Calculated properties

The (001) surface of CaYCuTe3 (space group P21/m) (ending in 2 Te over Y) was studied in r²SCAN+rVV10, where its scalar surface stress ½ Tr f (positive if tensile) equals 0.7 N/m.
Within r²SCAN+rVV10, AsS2 (10-1) (space group No. 4) (S termination above S and As2S2) is found to have a scalar surface stress ½ Tr f (positive if tensile) of -0.1 N/m.
Within r²SCAN, A15 Ta3Sn (110) (a half-occupied layer of Sn termination above Ta) is found to have a scalar surface stress ½ Tr f (positive if tensile) of 3.4 N/m.
Within r²SCAN, PtSnTe (100) (space group No. 198) (SnTe termination above 2 Pt) is found to have a scalar surface stress ½ Tr f (positive if tensile) of -1.1 N/m.
Within r²SCAN, BaNiSn3 (100) (space group No. 107) (BaNiSn3 termination above BaNiSn3) is found to have a scalar surface stress ½ Tr f (positive if tensile) of 1.4 N/m.
Within r²SCAN, full-Heusler LiRhGa2 (100) (a half-occupied layer of Ga termination above LiRh) is found to have a scalar surface stress ½ Tr f (positive if tensile) of 0.8 N/m.
Within r²SCAN, MgIr2 (0001) (space group No. 194) (a half-occupied layer of Ir termination above Mg) is found to have a scalar surface stress ½ Tr f (positive if tensile) of 1.9 N/m.
Within r²SCAN+U, Mg2NiTa2O8 (100) (space group No. 15) (Mg termination above O) is found to have a scalar surface stress ½ Tr f (positive if tensile) of -3.9 N/m.
The (100) surface of Na3CoO3 (space group P-1) (ending in Na over Na and 2 O) was studied in r²SCAN+U, where its scalar surface stress ½ Tr f (positive if tensile) equals -0.1 N/m.
α-La2W2O9 (100) (O termination above La) was studied in r²SCAN, where its scalar surface stress ½ Tr f (positive if tensile) equals 1.2 N/m.
TiS3 (10-1) (space group No. 11) (S termination above 2 S) was studied in r²SCAN+rVV10, where its scalar surface stress ½ Tr f (positive if tensile) equals 0.2 N/m.
Within r²SCAN, Y2RhSi2 (010) (space group No. 12) (Y2RhSi2 termination above Y2RhSi2) is found to have a scalar surface stress ½ Tr f (positive if tensile) of 1.4 N/m.
The (001) surface of AgAl3As2Se2 (space group P-4m2) (ending in half a plane of Ag over Se) was studied in r²SCAN, where its scalar surface stress ½ Tr f (positive if tensile) equals -0.6 N/m.
Within r²SCAN, Sc4In2O (101) (space group No. 139) (a half-occupied layer of ScO termination above Sc) is found to have a scalar surface stress ½ Tr f (positive if tensile) of -0.6 N/m.
NiTi4S8 (100) (space group No. 12) (a half-occupied layer of S termination above a half-occupied layer of Ti, a half-occupied layer of Ti, a half-occupied layer of S and S) was studied in r²SCAN, where its scalar surface stress ½ Tr f (positive if tensile) equals 0.8 N/m.
Within r²SCAN, CuV3O8 (010) (space group No. 2) (VO termination above O) is found to have a scalar surface stress ½ Tr f (positive if tensile) of 1.7 N/m.
The (130) surface of Zr3IrS (space group Cmcm) (ending in ZrIr over 2 Zr) was studied in r²SCAN, where its scalar surface stress ½ Tr f (positive if tensile) equals 2.2 N/m.
Within r²SCAN+rVV10, BaSe2 (10-1) (space group No. 15) (Se termination above Ba) is found to have a scalar surface stress ½ Tr f (positive if tensile) of 0.8 N/m.
The (103) surface of NpPd2Si2 (space group I4/mmm) (ending in Pd over Si) was studied in r²SCAN, where its scalar surface stress ½ Tr f (positive if tensile) equals 1.1 N/m.
Within r²SCAN, Sc3CS2 (001) (space group No. 71) (S termination above Sc) is found to have a scalar surface stress ½ Tr f (positive if tensile) of 1.2 N/m.
The (110) surface of Co3GaAl2 (space group P4/mmm) (ending in Co3GaAl2 over Co3GaAl2) was studied in r²SCAN, where its scalar surface stress ½ Tr f (positive if tensile) equals 2.6 N/m.
Within r²SCAN, Cu3Al (111) (space group No. 123) (Cu3Al termination above Cu3Al) is found to have a scalar surface stress ½ Tr f (positive if tensile) of 2.7 N/m.
The (001) surface of BiInSe2 (space group C2/m) (ending in half a plane of In over Se) was studied in r²SCAN+rVV10, where its scalar surface stress ½ Tr f (positive if tensile) equals -0.6 N/m.
BaPdSb (0001) (space group No. 187) (a half-occupied layer of Ba termination above PdSb) was studied in r²SCAN+rVV10, where its scalar surface stress ½ Tr f (positive if tensile) equals 0.0 N/m.
The (001) surface of BiCuPdS3 (space group P212121) (ending in Cu over 2 S) was studied in r²SCAN, where its scalar surface stress ½ Tr f (positive if tensile) equals 0.4 N/m.
Within r²SCAN, Sr2InGa2 (010) (space group No. 12) (Sr2InGa2 termination above Sr2InGa2) is found to have a scalar surface stress ½ Tr f (positive if tensile) of 0.6 N/m.
Ba2CoAuN (100) (space group No. 123) (a half-occupied layer of BaAu termination above BaCoN) was studied in r²SCAN, where its scalar surface stress ½ Tr f (positive if tensile) equals 0.8 N/m.
Mg5ZrPd6 (011) (space group No. 71) (a half-occupied layer of Mg termination above Pd, Mg, Pd, Mg, Pd and Zr) was studied in r²SCAN, where its scalar surface stress ½ Tr f (positive if tensile) equals 1.1 N/m.
Within r²SCAN, MnGaSn (101) (space group No. 139) (a half-occupied layer of Ga termination above a half-occupied layer of Mn, a half-occupied layer of Ga and Sn) is found to have a scalar surface stress ½ Tr f (positive if tensile) of 0.6 N/m.
InGeSbO6 (100) (space group No. 102) (2 O termination above O) was studied in r²SCAN, where its scalar surface stress ½ Tr f (positive if tensile) equals 1.5 N/m.
Within r²SCAN+rVV10, Tm2(C2O4)3·6H2O (-121) (space group No. 2) (TmC2O6H5 termination above CO3H) (remark: 4f levels left out) is found to have a scalar surface stress ½ Tr f (positive if tensile) of -0.1 N/m.
VNiP (100) (space group No. 62) (V termination above Ni) was studied in r²SCAN, where its scalar surface stress ½ Tr f (positive if tensile) equals -0.7 N/m.